DFT results

* Sn<sub>5</sub>C<sub>4</sub>Ge in Cm, neutral C monovacancy (site 4 of 4), 30-site supercell: rVV10 near-Fermi-level density of states (DOS, window half-width ≈ 0.4 eV) 0.236 states/eV per atom
* orthorhombic PtSi in Pnma: optB88-vdW near-Fermi-level density of states (DOS, window half-width ≈ 0.4 eV) 0.239 states/eV per atom